Calculated properties

Ba2AuIn2 (C2/m)
functional: DFT (r2SCAN)
per-atom electron population of the occupied Ba(5p) states: 6.0
EF-referenced center of mass of the occupied Ba 5p partial DOS: -14.12 eV
per-atom electron population of the occupied Au(5d) states: 9.7
EF-referenced center of mass of the occupied Au 5d partial DOS: -4.57 eV
per-atom electron population of the occupied In(5s) states: 1.5
EF-referenced center of mass of the occupied In 5s partial DOS: -5.07 eV